DFT results

Mn3Nb6O11 [P-3m1], at 300 K by r2SCAN+U => lattice thermal conductivity 12 W/(m K), isotopically pure lattice thermal conductivity 12 W/(m K), lattice thermal conductivity in 100 nm grains 6.2 W/(m K), lattice thermal diffusivity 4.6 mm²/s, isochoric heat capacity 2.68 MJ/(m³ K), heat capacity weighted anharmonic linewidth percent of frequency 1.1
Ga5Mn2 [P4/mbm], temp. 300 K by DFT (r2SCAN) (remark: metallic, and in good metals electrons carry most of the heat; the lattice part leaves out scattering by electrons, so may be too high) => electronic thermal conductivity by Wiedemann Franz at 300 K (PBEsol) 21 W/(m K), lattice thermal conductivity 5.2 W/(m K), isotopically pure lattice thermal conductivity 5.2 W/(m K), lattice thermal conductivity in 100 nm grains 4.4 W/(m K), lattice thermal diffusivity 2.0 mm²/s, isochoric heat capacity 2.64 MJ/(m³ K), heat capacity weighted anharmonic linewidth percent of frequency 1.6
CoBO3 [R-3c] by r2SCAN+U => mean phonon frequency (Co) 343 cm-1, mean phonon frequency (B) 895 cm-1, mean phonon frequency (O) 596 cm-1
TlTbS2 [R-3m], at 300 K by r2SCAN+rVV10 => frequency below which heat is carried (50%) 63 cm-1, frequency below which heat is carried (90%) 129 cm-1